DFT results

rev-vdW-DF2 run on interstitially dissolved F in the subsurface region of CoSi(100) terminated by Co and Si, the most weakly bound atom of an adsorbed layer of 5.1 F atoms/nm² (4 per cell), with the others left on the surface, most stable site up to 2.15 Å deep finished: maximal host-lattice displacement u_max produced jointly by all F atoms in the cell = 1.01 Å, total host strain energy E_strain from all F atoms in the cell = 2.26 eV
rev-vdW-DF2 run on atomic Cl on the Mo/Si-terminated tetragonal MoSi2(110) surface, 1.9 Cl atoms/nm², most stable site finished: largest shift in a host atom's position = 0.12 Å, lattice distortion energy of the host = 0.11 eV